monoclinic HfZr₂SSe₅ (Cm, no. 8)
functional: PET-OMAD-S+D3(BJ) (machine-learned potential)
energy of formation: -1.38 eV per atom

rock salt gallium nitride(001), 12.7 Å film
functional: HSE06@PBE
ionization potential: 5.37 eV
lab value: GaN (P63mc): ionisation energy 7.5 eV (p-type; sum of electron affinity and band gap)

rh-indium(III) oxide(0001), 9.8 Å film
functional: r2SCAN+rVV10
remark: doubtful: it includes the strain energy of another functional's geometry
surface energy: 1.55 J/m²

rhombohedral FePt₂Ni₄(112̄0) (R3̄m, no. 166), 4.0 Å film
functional: EAM (force field)
surface energy: 2.47 J/m²

monoclinic HfTi₃C₂N₂ (Pm, no. 6), Zr(Ti) defect (site 3 of 3), 1 in 12
functional: r²SCAN
lattice constant a: 5.376 Å
lattice constant b: 3.106 Å
lattice constant c: 5.390 Å
mean distance from the doped site to its 6 nearest neighbours: 2.219 Å
change in volume per atom: 1.976 %

HfZrGeTiO8 (I-4), Bi substituting for Hf, 1 in 4
functional: r²SCAN
remark: doubtful: it includes the strain energy of another functional's geometry
substitution energy: 8.99 eV

InAlN2 (R3m), (11-20) surface, 5.0 Å film
functional: GGA-PBE
surface energy: 1.51 J/m²

WMoN (Imma), (110) surface, 7.5 Å film
functional: GGA-PBE
work function: 4.31 eV

trigonal MgCdS₂(112̄0) (P3m1, no. 156), 8.1 Å film
functional: r²SCAN
mean distance to the nearest neighbour: 2.421 Å
distance between the film's outermost nuclei: 6.601 Å
shortest distance between two atoms: 2.370 Å

orthorhombic SnGeO₄ (Cmmm, no. 65), In(Ge) defect, 1 in 4
functional: DFT-LDA
remark: doubtful: it includes the strain energy of another functional's geometry
substitution energy: 1.90 eV

Bi2InSbTe6, neutral Sb-on-Te antisite (next to 1 Bi and 2 In) in a sheet, 20-atom cell
functional: PBE0@PBE
remark: doubtful
electron affinity: 4.88 eV

tetragonal SnSi₂CGe₂(100) (I4̄m2, no. 119), 7.3 Å film
functional: GGA-PBE
remark: doubtful
density of states within about 0.2 eV of the Fermi level: 0.373 states/eV per atom

Si4C3Ge (Amm2)
functional: GGA-PBEsol
density of states within about 0.4 eV of the Fermi level: 0.114 states/eV per atom

In2AlGaSe2Te2, sheet
functional: SCAN
ionization potential: 5.23 eV

triclinic Sn₂Ge₅Si₅ (P1, no. 1), Sn(Si)⁰ defect (site 1 of 5), 36-atom cell, from the pure elements
functional: PET-OMAD-S (machine-learned potential)
defect formation energy: -0.01 eV

rhombohedral Hf₄N₃ (R3m, no. 160), B(N) defect (site 1 of 3), 16.7% B
functional: TPSS
remark: doubtful: the average over energy may be far from the value at the Fermi level itself, and can even change the other way
density of states within about 0.4 eV of the Fermi level: 0.517 states/eV per atom